First-principles data

Within revTPSS, intermetallic RhCu (Pmma) is found to have a density of states N(E) averaged over approximately E_F ± 0.2 eV of 1.114 states/eV per atom, an avg. Fermi velocity v_F of 2.863 10⁵ m/s, a spin polarization near E_F of -23.16 % and a largest local magnetic moment (spin contribution) of 0.749 μB.
Within LDA, the scandium iron carbide Sc3FeC4 (Immm) is found to have a net spin moment of 0.05 μB per atom.
ScNbN2O (Cmmm) was studied in PBE, where its a-axis length equals 5.509 angstrom, its b equals 10.64 angstrom, its lattice parameter c equals 5.634 angstrom, its ρ equals 3.659 g/cm^3, its nearest-neighbor distance averaged over all atoms equals 1.957 angstrom and its min. Sc–1NN distance equals 1.873 angstrom.
the hafnium zirconium titanium nitride HfZrTi2N4 (Pmm2) was studied in PW91, where its density of states N(E) averaged over approximately E_F ± 0.2 eV equals 0.276 states/eV per atom.